CdCr2VO6 [R3, no. 146], +2% [11-20] uniaxial strain by HSEsol => largest on-site spin moment 2.613 Bohr magnetons
ordered Hf0.25Zr0.75SSe [P3m1, no. 156] by r2SCAN+D3(BJ) => average volume per atom 24.0 Å^3/atom
Fe5IrSi2 [P-4m2] by DFT-r2SCAN => magnetic moment 1.47 Bohr magnetons per atom
Mg2ZnO3 [I4/mmm], -0.5% biaxial strain in the (100) plane by mBJ (remark: doubtful) => directionally averaged hole effective mass (harmonic mean) 1.003 m_e